r2SCAN meta-GGA run on PtPbPO6 (P312), on the lattice of PtPbAsO6 finished: lowest q = 0 optical phonon frequency ν_opt (minus sign if imaginary) = 87.96 1/cm
HSE06 hybrid DFT run on ZrSSe (Pnma) finished: formation energy from the elements = -1.57 eV per atom
PET-OMAD-S (machine-learned potential) run on GaAl2SbAs2 (Imm2) finished: formation energy from the elements = -0.29 eV per atom
HSE06 hybrid DFT run on K2CdSiTe4 (I-42m) (remark: without LO-TO splitting) finished: highest optical phonon frequency at Γ = 355 1/cm